Calculated properties

formula	space group	case	method	result
tetradymite-type Sb2SeTe2	R-3m	Be_{Sb}, on 1 of 14 sublattice sites	r2SCAN+D3(BJ)	a 4.157 Å; lattice constant c 30.70 Å; average distance from the impurity site to the 6 nearest atoms 3.115 Å; change in average atomic volume -1.476 %
Ca2Ni4InSi3	P-4m2	neutral v_{Si} (4-fold site), supercell size: 30 atoms	HSEsol	density of states N(E) averaged over approximately E_F ± 0.4 eV 0.419 states/eV per atom